At the RPBE level, the (10-12) surface of EuYIn (P63/mmc) shows an energy of hydrogen adsorption with the revised Perdew–Burke–Ernzerhof (RPBE) functional of -0.81 eV, an adsorption energy of NH calculated with the RPBE functional of -1.85 eV and a difference in adsorption energy (H minus NH) calculated with the RPBE functional of 1.05 eV.
At the RPBE level, the (100) surface of B19 MoIr (Pmma) shows an energy of hydrogen adsorption with the revised Perdew–Burke–Ernzerhof (RPBE) functional of -0.67 eV, an adsorption energy of CO calculated with the RPBE functional of -1.766 eV and a difference in adsorption energy (H minus CO) calculated with the RPBE functional of 1.10 eV.
According to RPBE, the (001) surface of CaNi5Zn7 (Imm2) (remark: relaxed again to a volume 8% larger than its try's) has an energy of hydrogen adsorption with the revised Perdew–Burke–Ernzerhof (RPBE) functional of -0.57 eV, an energy of sulfur adsorption with the revised Perdew–Burke–Ernzerhof (RPBE) functional of -2.06 eV and a hydrogen adsorption energy minus sulfur adsorption energy calculated with the RPBE functional of 1.49 eV.
According to RPBE, a (10-10) slab of Zr₅Ru₁₉P₁₂ (#189) has an energy of hydrogen adsorption with the revised Perdew–Burke–Ernzerhof (RPBE) functional of -0.994 eV.
At the RPBE level, a (001) slab of Mn₃Ga₂Al₂ (#123) shows an energy of hydrogen adsorption with the revised Perdew–Burke–Ernzerhof (RPBE) functional of -0.13 eV, an adsorption energy of OH calculated with the RPBE functional of -0.25 eV and a difference in adsorption energy (H minus OH) calculated with the RPBE functional of 0.13 eV.
According to RPBE, a (31-2) slab of Ta₂Nb₃C₄ (#12) has an energy of hydrogen adsorption with the revised Perdew–Burke–Ernzerhof (RPBE) functional of -0.42 eV.
According to RPBE, a (010) slab of FePd₅ (#65) has an energy of hydrogen adsorption with the revised Perdew–Burke–Ernzerhof (RPBE) functional of -0.31 eV, an adsorption energy of OH calculated with the RPBE functional of 0.64 eV and a difference in adsorption energy (H minus OH) calculated with the RPBE functional of -0.95 eV.
According to RPBE, a (010) slab of Sr₃Ni₂Ga₃ (#63) has an energy of hydrogen adsorption with the revised Perdew–Burke–Ernzerhof (RPBE) functional of -0.35 eV, an adsorption energy of OH calculated with the RPBE functional of -1.61 eV and a difference in adsorption energy (H minus OH) calculated with the RPBE functional of 1.25 eV.
According to RPBE, a (11-20) slab of 6H hexagonal perovskite Ba₃Cr₂MoO₉ (slab: large) has an energy of hydrogen adsorption with the revised Perdew–Burke–Ernzerhof (RPBE) functional of -0.333 eV.
At the RPBE level, a (111) slab of Zr₃TaSi₂ (#42) shows an energy of hydrogen adsorption with the revised Perdew–Burke–Ernzerhof (RPBE) functional of -0.94 eV, an adsorption energy of OH calculated with the RPBE functional of -1.748 eV and a difference in adsorption energy (H minus OH) calculated with the RPBE functional of 0.81 eV.
According to RPBE, the (0001) surface of Mn5Si3-type Zr5Si3 (P63/mcm) has an energy of hydrogen adsorption with the revised Perdew–Burke–Ernzerhof (RPBE) functional of -1.31 eV, an energy of chlorine adsorption with the revised Perdew–Burke–Ernzerhof (RPBE) functional of -2.61 eV and a hydrogen adsorption energy minus chlorine adsorption energy calculated with the RPBE functional of 1.30 eV.
According to RPBE, a (100) slab of pyrite-type CdS₂ (remark: relaxed again to a volume 9% larger than its try's) has an energy of hydrogen adsorption with the revised Perdew–Burke–Ernzerhof (RPBE) functional of 0.46 eV.
At the RPBE level, the (111) surface of PtGa (P4/mmm) (remark: relaxed again into space group Pm-3m) shows an energy of hydrogen adsorption with the revised Perdew–Burke–Ernzerhof (RPBE) functional of 0.00 eV, an energy of sulfur adsorption with the revised Perdew–Burke–Ernzerhof (RPBE) functional of -0.194 eV and a hydrogen adsorption energy minus sulfur adsorption energy calculated with the RPBE functional of 0.19 eV.
At the RPBE level, the (111) surface of Ni7Pt (Fm-3m) shows an energy of hydrogen adsorption with the revised Perdew–Burke–Ernzerhof (RPBE) functional of -0.52 eV, an energy of oxygen adsorption with the revised Perdew–Burke–Ernzerhof (RPBE) functional of 0.03 eV and a hydrogen adsorption energy minus oxygen adsorption energy calculated with the RPBE functional of -0.55 eV.
At the RPBE level, the (20-1) surface of RbAu2Sb2 (C2/m) (remark: relaxed again to a volume 11% larger than its try's) shows an energy of hydrogen adsorption with the revised Perdew–Burke–Ernzerhof (RPBE) functional of 0.35 eV, an energy of sulfur adsorption with the revised Perdew–Burke–Ernzerhof (RPBE) functional of -0.38 eV and a hydrogen adsorption energy minus sulfur adsorption energy calculated with the RPBE functional of 0.73 eV.
At the RPBE level, the (112) surface of Pd3Au5 (P-4m2) shows an energy of hydrogen adsorption with the revised Perdew–Burke–Ernzerhof (RPBE) functional of -0.24 eV.
According to RPBE, a (10-10) slab of InZr₃N₂ (#194) has an energy of hydrogen adsorption with the revised Perdew–Burke–Ernzerhof (RPBE) functional of -0.58 eV.
At the RPBE level, a (111) slab of PrIn₂Bi (#123) shows an energy of hydrogen adsorption with the revised Perdew–Burke–Ernzerhof (RPBE) functional of 0.22 eV, an adsorption energy of OH calculated with the RPBE functional of -0.65 eV and a difference in adsorption energy (H minus OH) calculated with the RPBE functional of 0.88 eV.
At the RPBE level, a (111) slab of MgVO₃ (#63) shows an energy of hydrogen adsorption with the revised Perdew–Burke–Ernzerhof (RPBE) functional of 0.20 eV.
According to RPBE, a (001) slab of ZrCuSiAs (#129) has an energy of hydrogen adsorption with the revised Perdew–Burke–Ernzerhof (RPBE) functional of -0.40 eV, an adsorption energy of CH₃ calculated with the RPBE functional of 0.47 eV and a difference in adsorption energy (H minus CH₃) calculated with the RPBE functional of -0.86 eV.
At the RPBE level, a (109) slab of Fe₅Pt₄ (#139) shows an energy of hydrogen adsorption with the revised Perdew–Burke–Ernzerhof (RPBE) functional of -0.48 eV.
According to RPBE, Ni8GeSi7 (P-1) has an energy of hydrogen adsorption with the revised Perdew–Burke–Ernzerhof (RPBE) functional of -0.35 eV, an energy of sulfur adsorption with the revised Perdew–Burke–Ernzerhof (RPBE) functional of -1.47 eV and a hydrogen adsorption energy minus sulfur adsorption energy calculated with the RPBE functional of 1.12 eV.
At the RPBE level, a (111) slab of Cu₂ZrSn (#225) (slab: large) shows an energy of hydrogen adsorption with the revised Perdew–Burke–Ernzerhof (RPBE) functional of -0.40 eV, an energy of oxygen adsorption with the revised Perdew–Burke–Ernzerhof (RPBE) functional of -0.76 eV and a hydrogen adsorption energy minus oxygen adsorption energy calculated with the RPBE functional of 0.36 eV.
At the RPBE level, a (001) slab of Y₂ZrCo₂ (#71) shows an energy of hydrogen adsorption with the revised Perdew–Burke–Ernzerhof (RPBE) functional of -0.73 eV.